{"formula": "first intermediate in the aqueous cleavage of the Si-Si bond of Si(SiH3)(OH)F-SiH3 (a cluster model of silicon) by F⁻", "case": "3 further explicit waters, etchant at 1 mol/L, associative path; at this point: adduct", "xc": "ωB97M-V/SMD//B3LYP-D4", "Si-Si Wiberg bond order (bond to the leaving group)": 0.91, "IAO partial charge of the central Si [e]": 1.18, "IAO charge on the leaving Si [e]": 0.28}
{"formula": "the first intermediate in the aqueous oxidation of the Si-Si bond of Si(SiH3)3-SiH3 (a cluster model of silicon) by HO2⁻", "case": "3 further explicit waters, etchant at 1 mol/L, multistep oxidation; at this point: with the bond whole", "xc": "ωB97M-V/SMD//B3LYP-D4", "Si-Si Wiberg bond order (bond to the leaving group)": 0.93, "IAO partial charge of the central Si [e]": -0.20, "IAO charge on the leaving Si [e]": 0.55}
{"formula": "first transition state in the aqueous cleavage of the Si-Si bond of Si(SiH3)(CH3)(OH)-SiH3 (a cluster model of silicon with carbon) by F⁻", "case": "3 further explicit waters, etchant at 1 mol/L, associative path; at this point: Si-F forms", "xc": "ωB97M-V/SMD//B3LYP-D4", "Si-Si Wiberg bond order (bond to the leaving group)": 0.92, "IAO partial charge of the central Si [e]": 1.00, "IAO charge on the leaving Si [e]": 0.34, "bond order (Wiberg) of the nascent Si–F bond": 0.22}
{"formula": "first intermediate in the aqueous cleavage of the Si-Si bond of Si(OH)3-SiH3 (a cluster model of silicon) by water", "case": "1 further explicit water, in pure water, associative path; at this point: adduct", "xc": "ωB97M-V/SMD//B3LYP-D4", "Si-Si Wiberg bond order (bond to the leaving group)": 0.83, "IAO partial charge of the central Si [e]": 1.56, "IAO charge on the leaving Si [e]": 0.19}
{"formula": "first intermediate in the aqueous cleavage of the Si-Si bond of SiH2-SiH2 in the ring SiH2(SiH2)4 (a cluster model of amorphous silicon) by HF2⁻", "case": "3 further explicit waters, etchant at 1 mol/L, associative path; at this point: adduct", "xc": "ωB97M-V/SMD//B3LYP-D4", "Si-Si Wiberg bond order (bond to the leaving group)": 0.97, "IAO partial charge of the central Si [e]": 0.44, "IAO charge on the leaving Si [e]": 0.19, "Si-F WBO (newly formed bond)": 0.27}
{"formula": "second transition state in the aqueous cleavage of the Si-Si bond of SiH-Si at a corner of a ten-atom cage cut from silicon and capped with H, as on a (111) face (a cluster model of silicon) by HF", "case": "3 further explicit waters, etchant at 1 mol/L, associative path; at this point: Si-Si breaks and H transfer", "xc": "ωB97M-V/SMD//B3LYP-D4", "Si-Si Wiberg bond order (bond to the leaving group)": 0.08, "IAO partial charge of the central Si [e]": 0.71, "IAO charge on the leaving Si [e]": -0.27}
{"formula": "the first transition state in the aqueous cleavage of the Si-Si bond of SiH2(OH)-SiH(SiH3)2 (a cluster model of silicon) by HF", "case": "3 further explicit waters, etchant at 1 mol/L, associative path; at this point: Si-F forms and H transfer", "xc": "ωB97M-V/SMD//B3LYP-D4", "Si-Si Wiberg bond order (bond to the leaving group)": 0.94, "IAO partial charge of the central Si [e]": 0.93, "IAO charge on the leaving Si [e]": -0.02, "bond order (Wiberg) of the nascent Si–F bond": 0.19}
{"formula": "first intermediate in the aqueous oxidation of the Si-Si bond of SiF-Si at a corner of a ten-atom cage cut from silicon and capped with H, as on a (111) face (a cluster model of silicon) by HO2⁻", "case": "3 further explicit waters, etchant at 1 mol/L, multistep oxidation; at this point: adduct", "xc": "ωB97M-V/SMD//B3LYP-D4", "Si-Si Wiberg bond order (bond to the leaving group)": 0.91, "IAO partial charge of the central Si [e]": 0.80, "IAO charge on the leaving Si [e]": 0.15, "Si-O WBO (newly formed bond)": 0.66}